Calculated properties

Crystal & Symmetry & System & Functional & Remark & Result \\
\hline
Sc2Cu3Ga & R-3m & - & SG4 & - & density of states N(E) averaged over approximately E$_F$ ± 0.4 eV 0.826 states/eV per atom \\
Mo$_3$Re$_2$S$_{10}$ & Cm, #8 & - & r²SCAN+D3(BJ) & - & density of states N(E) averaged over approximately E$_F$ ± 0.4 eV 0.331 states/eV per atom \\
Ca3Cu2 & P4/mbm & Sc substituting for Ca (6-fold site), 1 in 18 & r²SCAN+SOC & doubtful: it includes the strain energy of another functional's geometry & substitution energy 0.22 eV \\
Sc$_4$Pt$_3$Ga & R$\bar{3}$m, #166 & - & DFT (r2SCAN) & - & length of lattice vector a 4.663 Å; lattice parameter c 22.95 Å \\